First-principles data

## Sn2Si3C4Ge (Imm2, orthorhombic)
SevenNet-0 (machine-learned potential) results
lowest ω_opt(Γ) (< 0 if imaginary): 72.64 cm-1

## Pt9Ge5As (Pm, monoclinic), close dopant pair
r2SCAN results
shortest As···As pair distance d_min: 3.543 Å

## BaSrZn2SiSn(11-20) surface (P3m1, trigonal), 6.7 Å slab
PBEsol results
E_vac − EF: 3.6 eV

## Al2GaAs3(10-10) surface (P63mc, hexagonal), 6.9 Å slab
LDA results
electron affinity: 4.2 eV

## Rh4Co (C2/m)
r2SCAN results
heat of formation: 0.0 eV atom⁻¹

## Ni6PtGe (P-6m2, hexagonal), neutral Pt-on-Ni antisite defect (Pt_Ni) (site 1 of 2), 24-atom host supercell
HSE06 results
remark: doubtful: the cells may be in different spin or electronic states, so their differences needn't come from the stated change
electronic DOS in a window of about ±0.4 eV centered on the Fermi energy: 0.330 states/eV per atom
spin polarisation in the vicinity of the Fermi level: -24.45 %
net magnetic moment of the simulation cell (spin only): 13.22 μB
maximum local spin moment: 0.854 μB

## MoW5N6 (P3m1, trigonal), neutral W vacancy (V_W) (site 5 of 5), supercell size: 48 atoms, reference: pure elements
r2SCAN results
formation energy: 1.3 eV

## CoLaSrH6 (F-43m, cubic), neutral La vacancy (V_La), 36-atom host supercell
PBEsol results
remark: doubtful
net magnetic moment of the simulation cell (spin only): 0.000 μB

## Co2MoSi3 (R3m)
vdW-DF3-opt2 results
remark: doubtful: the gap is so narrow that the bands may be inverted
electron effective mass: 1.39 m0

## Al4Cu3Ir4Mo(100) surface (C2, monoclinic), 12.2 Å slab
HSE06 results
theoretical VBM–CBM gap: 0.0 eV

## δ-Sb2Te, Co dopant on a Sb site (Co_Sb) (site 3 of 3), on 1 of 24 sublattice sites
LDA results
substitution energy: 1.7 eV

## CuBaPS4 (I-4, tetragonal), neutral P vacancy (V_P), supercell size: 28 atoms, reference: pure elements
r2SCAN+rVV10 results
formation energy: 1.9 eV

## strontium zirconate (SrZrO3) (C2/c, monoclinic)
HLE16 results
theoretical VBM–CBM gap: 4.3 eV

## ZnTlLiSe2 (C2/m, monoclinic), neutral Tl-on-Zn antisite defect (Tl_Zn), 30-atom host supercell
HSE06 results
remark: doubtful: the k-mesh, or the interpolation on it, may be too coarse
net magnetic moment of the simulation cell (spin only): 0.250 μB
maximum local spin moment: 0.042 μB

## Cs2PdHgCl6 (I4/mmm), Rb substituting for Cs, 1 in 6
HSE06 results
theoretical widest band gap in the vicinity of the Fermi level: 2.398 eV
theoretical energy separation between the highest filled and lowest empty states: 2.398 eV

## Ir2CoMn3Si6 (C2/m, monoclinic)
LDA results
remark: doubtful: it includes the strain energy of another functional's geometry
heat of formation: -0.5 eV atom⁻¹